formula  space group  case  functional  remark  result
wurtzite GaN  P6<sub>3</sub>mc, #186  (B<sub>Ga</sub> + Vac<sub>Ga</sub>) complex, charge 0, spin 3/2, about C1 symmetry, nucleus: B with 4 N at 1.60 to 1.66 Å, part of the defect, 1.6 Å from the atom with the most spin  r2SCAN on HSE06 geometries  -  e²qQ/h for ¹¹B -0.25 MHz; local spin population from Voronoi analysis -0.015 electrons
c-BN  -  point defect O<sub>N</sub>, charge 0, spin 1/2, about Td symmetry, nucleus: B with 4 N at 1.56 to 1.58 Å, 2.49 Å from the atom with the most spin, mean of 12 alike  DFT-HSE06  this charge is never the stable one; may not be the lowest state of this charge; not fully relaxed; the cell is far too small for this state  e²qQ/h for ¹¹B 0.28 MHz; nuclear quadrupole coupling asymmetry η 0.20; local spin population from Voronoi analysis 0.008 electrons; local p-channel spin population (PAW-sphere projection) 0.002 electrons
diamond cubic Si  Fd-3m  Al on Si's site next to B on Si's site, charge -1, spin 1/2, about C3v symmetry, nucleus: B with 3 Si at 2.04 Å and 1 Al at 2.28 Å, part of the defect and with the most spin  DFT-HSE06  probably depends on the cell's size  e²qQ/h for ¹¹B 0.95 MHz; nuclear quadrupole coupling asymmetry η 0.00; local spin population from Voronoi analysis 0.252 electrons; s contribution to the site's PAW-sphere spin magnetisation 0.009 electrons; local p-channel spin population (PAW-sphere projection) 0.124 electrons